## wurtzite aluminum nitride (P6₃mc, no. 186), substitutional hafnium impurity at the aluminum site paired with a substitutional hafnium impurity at the aluminum site, charge -1, spin 1/2, about Cs symmetry, nucleus: Al with 4 N at 1.80 to 1.90 Å, 3.2 Å from the atom with the most spin, mean of 2 alike
PBEsol on HSE06 geometries results
quadrupole coupling eQVzz/h of ²⁷Al: 3.95 MHz
net spin on the atom (in its Voronoi cell): 0.003 electrons